Simulation summary

Q: What does PET-OMat-S (machine-learned potential) give for GeSi8C (space group R3m)?
A: The V/N is 19 Å³ per atom.

Q: What does PET-OMAD-S (machine-learned potential) give for CuZnIn (space group F-43m)?
A: The bulk modulus K is 79 GPa.

Task: estimate the PET-MAD-S 1.6 (machine-learned potential) result for Cs3NaMoWO8 (space group P3m1) (-1% biaxial strain in the (0001) plane).
Answer: total energy per atom referenced to zero strain 0.871 meV/atom and mean in-plane stress σ_∥ (positive = tensile) -0.693 GPa

Q: What does AM05 give for Cu2Ni (space group Cmcm) (on the lattice of Cu2Al)?
A: The electronic DOS in a window of about ±0.2 eV centered on the Fermi energy is 0.572 states/eV per atom.

Q: What does DFT-PBEsol give for the rubidium potassium magnesium oxide RbKMgO2 (space group I4mm) (remark: doubtful)?
A: The harmonic mean of the directional hole effective masses is 1.776 m_e.

Task: estimate the DFT (r2SCAN) result for intermetallic RhCu2Al4 (space group Cmmm).
Answer: V/N 14 Å³ per atom

Q: What does DFT (r2SCAN) give for intermetallic ScIn3 (space group I4/mmm) (on the lattice of YIn3)?
A: The resistivity ρ at 300 K is 21 μΩ cm.

Task: estimate the DFT-PBEsol result for WC-type NbN (space group P-6m2) (+1.2% shear strain between [11-20] and [0001]) (remark: without LO-TO splitting).
Answer: highest phonon wavenumber at q = 0 (without LO–TO splitting) 554 1/cm

Task: estimate the HSE06+D3(BJ) result for Ga2IBr3 (space group Cm).
Answer: E_f -1.0 eV per atom

Task: estimate the HSE12s result for Ni2CuIn (space group P4/mmm).
Answer: single-crystal elastic constant C33 176.8 GPa, single-crystal elastic constant C44 95.97 GPa, Voigt-Reuss-Hill Poisson ratio ν_VRH 0.319, polycrystalline longitudinal sound velocity 4.817 km s⁻¹, aggregate shear-wave velocity V_S 2.482 km s⁻¹ and θ_D from elastic constants 351.5 K

Task: estimate the PET-OMat-S+D3(BJ) (machine-learned potential) result for BaCaPH (space group P6_3mc) (remark: without LO-TO splitting).
Answer: highest phonon wavenumber at q = 0 (without LO–TO splitting) 865 1/cm

Q: What does MACE-MPA-0+D3(BJ) (machine-learned potential) give for K2SnGeBr6 (space group R3)?
A: The single-crystal elastic constant C44 is 6.43 GPa, the Voigt-Reuss-Hill Poisson ratio ν_VRH is 0.377, the polycrystalline longitudinal sound velocity is 2.752 km s⁻¹, the aggregate shear-wave velocity V_S is 1.224 km s⁻¹ and the θ_D from elastic constants is 126.7 K.